DFT results

Within r2SCAN, ZnCuGe₂O₆ [C2/c, No. 15] is found to have an E_form of -1.53 eV atom⁻¹.
Within r2SCAN, Co₉Ti₂Sc [R3̄m, No. 166] is found to have an E_form of -0.17 eV atom⁻¹.